r2SCAN+rVV10 predicts that a Sn substitutional on As (SnAs) in GaIn2P2As [P-3m1] (1 in 4) has a DOS within ~0.4 eV of E_F of 0.378 states/eV per atom.
PET-OMat-S (machine-learned potential) predicts that Ca4FeMnNiC5 [Cm] has a Debye temperature (elastic) of 394.1 K.
mBEEF predicts that a (100) slab of Pd2SrP4 [I4/mmm] (6.9 Å film) has a DOS within ~0.2 eV of E_F of 0.146 states/eV per atom.
TPSS gives OsTeSe [P2/m] a calculated VBM–CBM gap of 0.00 eV.
DFT-PBEsol predicts that a (110) slab of AuVNb2 [P4/mmm] (11.4 Å film) (remark: doubtful) has a DOS within ~0.2 eV of E_F of 0.912 states/eV per atom.
r2SCAN-L gives BaPt4Ge12 [Im-3] a DOS within ~0.4 eV of E_F of 0.497 states/eV per atom.
DFT-r2SCAN gives a Cd substitutional on Nb (CdNb) (8-fold site) in pentaniobium trisilicide [P63/mcm] (1 in 20) a DOS within ~0.4 eV of E_F of 0.628 states/eV per atom.
DFT-PBEsol predicts that Zn2MgSe2Te [Imm2] has an E_form of -0.71 eV per atom.
DFT-r2SCAN gives a neutral Ga monovacancy (VGa) in Ga2Rh3La [P6/mmm] (36-atom cell) a mean outward NN displacement Δr around the defect of -0.063 angstrom and a maximum atomic displacement in the host lattice of 0.222 angstrom.
DFT-PBEsol gives a Cd substitutional on Si (CdSi) (next to 3 Co and 6 Ti) in CoTiSi [P-62m] (1 in 9) a ΔE_sub of 3.70 eV.
BEEF-vdW gives Al5Rh4Ru [P4/mmm] a DOS within ~0.2 eV of E_F of 0.230 states/eV per atom.
DFT-PBEsol predicts that Ba3As [R-3m] has a lowest q = 0 optical phonon frequency ν_opt (minus sign if imaginary) of 13.46 cm⁻¹.